When potassium iododichloride (Pbca) is calculated with r2SCAN+rVV10, the computed band gap is 2.8 eV.
When LiC₅O₄N₂H₃·H₂O (P1) is calculated with DFT-HSE06, the computed band gap is 4.1 eV.
We ran DFT-HSE06 on Ca2TiGeO6 (P21/c) and found that its computed band gap is 4.6 eV.
We ran r2SCAN+rVV10 on AgScSe2 (R3m) and found that its computed band gap is 1.1 eV.
When Nb₂Pd₃Se₈ (Pbam) is calculated with DFT-HSE06, the computed band gap is 1.1 eV.
When SrHg(SCN)₄ (I222) (start: r²SCAN) is calculated with GW (G₀W₀@r2SCAN), the computed band gap is 4.2 eV.
We ran DFT-HSE06 on SiHCl (P21/m) and found that its computed band gap is 3.2 eV.
When Rb2Li2GeO4 (P-1) is calculated with DFT-HSE06, the computed band gap is 5.2 eV.
When Na₃BP₂ (C2/m) is calculated with r2SCAN+rVV10, the computed band gap is 1.7 eV.
We ran DFT-HSE06 on CuHS (P2/c) and found that its computed band gap is 2.7 eV.
We ran DFT-HSE06 on RbHgBr (P4/nmm) and found that its computed band gap is 4.2 eV.
We ran DFT-HSE06 on stannite Cu2MnSnS4 (I-42m) and found that its computed band gap is 1.4 eV. When it is measured, the band gap is 1.59 eV (stannite, direct).
When TlGa₂AsSe₆ (P1) is calculated with DFT-HSE06, the computed band gap is 1.9 eV.
We ran G0W0 with spin-orbit coupling on Cs₂AuF (Pmmm) and found that its computed band gap is 3.3 eV.
When SrAl₂O(BO₃)₂ (R32) is calculated with DFT-r2SCAN, the computed band gap is 5.3 eV.
We ran DFT-r2SCAN on cubic sodium wolframate and found that its computed band gap is 5.7 eV.